DFT results

crystal, symmetry, case, theory, remark, result
Li5In4, P-3m1, r2SCAN structure, r2SCAN with spin–orbit coupling + Boltzmann transport with a constant relaxation time, the same calculation in r2SCAN missed its lab check on Hall coefficients for a constant mean free path, "ordinary RH at 295 K (H ∥ a, low-field limit, negative if electron-like) 4.24 ×10⁻¹⁰ m³/C; RH (ordinary, B → 0, B ∥ c, T = 295 K, negative if electron-like) 7.98 ×10⁻¹⁰ m³/C; ordinary Hall coefficient R0 in the weak-field limit at 295 K, averaged over directions (negative for electron-like carriers) 5.49 ×10⁻¹⁰ m³/C"
orthorhombic LaCuGe2, Cmcm, "r2SCAN structure, axes c < a < b", HSE06 + Boltzmann transport with a constant mean free path, the same calculation in r2SCAN missed its lab check; the mean Hall coefficient's sign depends on the scattering that is assumed; so anisotropic that a polycrystal's value can lie far from the mean, "ordinary RH at 295 K (H ∥ a, low-field limit, negative if electron-like) 5.21 ×10⁻¹⁰ m³/C; low-field ordinary Hall constant at 295 K for a field applied along the b direction (positive if hole-like) 0.145 ×10⁻¹⁰ m³/C; RH (ordinary, B → 0, B ∥ c, T = 295 K, negative if electron-like) -3.13 ×10⁻¹⁰ m³/C; ordinary Hall coefficient R0 in the weak-field limit at 295 K, averaged over directions (negative for electron-like carriers) 0.741 ×10⁻¹⁰ m³/C"
hexagonal LaMg4Cu, P-62m, r2SCAN structure, LAK + Boltzmann transport with a constant relaxation time, the same calculation in r2SCAN missed its lab check on Hall coefficients for a constant mean free path; so anisotropic that a polycrystal's value can lie far from the mean, "ordinary RH at 295 K (H ∥ a, low-field limit, negative if electron-like) 2.83 ×10⁻¹⁰ m³/C; RH (ordinary, B → 0, B ∥ c, T = 295 K, negative if electron-like) 12.9 ×10⁻¹⁰ m³/C; ordinary Hall coefficient R0 in the weak-field limit at 295 K, averaged over directions (negative for electron-like carriers) 6.20 ×10⁻¹⁰ m³/C"
CsCl-type LaIn, Pm-3m, r2SCAN structure, HSE06 + Boltzmann transport with a constant mean free path, the same calculation in r2SCAN missed its lab check; the lattice has imaginary phonons at 295 K in one or more functionals; the mean Hall coefficient's sign depends on the scattering that is assumed, ordinary Hall coefficient R0 in the weak-field limit at 295 K (negative for electron-like carriers) 5.82 ×10⁻¹⁰ m³/C
Zr2SnC MAX phase, -, r2SCAN structure, HSE06 + Boltzmann transport with a constant mean free path, the same calculation in r2SCAN missed its lab check; a component's sign depends on the scattering that is assumed, "ordinary RH at 295 K (H ∥ a, low-field limit, negative if electron-like) -1.90 ×10⁻¹⁰ m³/C; RH (ordinary, B → 0, B ∥ c, T = 295 K, negative if electron-like) -1.47 ×10⁻¹⁰ m³/C; ordinary Hall coefficient R0 in the weak-field limit at 295 K, averaged over directions (negative for electron-like carriers) -1.76 ×10⁻¹⁰ m³/C"
hexagonal Zr5AlPb3, P63/mcm, r2SCAN structure, LAK + Boltzmann transport with a constant relaxation time, the same calculation in r2SCAN missed its lab check on Hall coefficients for a constant mean free path; the mean Hall coefficient's sign depends on the scattering that is assumed; so anisotropic that a polycrystal's value can lie far from the mean, "ordinary RH at 295 K (H ∥ a, low-field limit, negative if electron-like) -1.31 ×10⁻¹⁰ m³/C; RH (ordinary, B → 0, B ∥ c, T = 295 K, negative if electron-like) 2.18 ×10⁻¹⁰ m³/C; ordinary Hall coefficient R0 in the weak-field limit at 295 K, averaged over directions (negative for electron-like carriers) -0.145 ×10⁻¹⁰ m³/C"
β-SrSi2, I41/amd, r2SCAN structure, HSE06 + Boltzmann transport with a constant mean free path, the same calculation in r2SCAN missed its lab check; a component's sign depends on the scattering that is assumed, "ordinary RH at 295 K (H ∥ a, low-field limit, negative if electron-like) 1.97 ×10⁻¹⁰ m³/C; RH (ordinary, B → 0, B ∥ c, T = 295 K, negative if electron-like) -0.702 ×10⁻¹⁰ m³/C; ordinary Hall coefficient R0 in the weak-field limit at 295 K, averaged over directions (negative for electron-like carriers) 1.08 ×10⁻¹⁰ m³/C"
In5Bi3, I4/mcm, r2SCAN structure, PBEsol + Boltzmann transport with a constant relaxation time, "the same calculation in r2SCAN missed its lab check on Hall coefficients for a constant mean free path; without dispersion, so weakly bound layers or chains may lie too far apart; a component's sign depends on the scattering that is assumed; may not be converged", "ordinary RH at 295 K (H ∥ a, low-field limit, negative if electron-like) -2.97 ×10⁻¹⁰ m³/C; RH (ordinary, B → 0, B ∥ c, T = 295 K, negative if electron-like) 0.212 ×10⁻¹⁰ m³/C; ordinary Hall coefficient R0 in the weak-field limit at 295 K, averaged over directions (negative for electron-like carriers) -1.91 ×10⁻¹⁰ m³/C"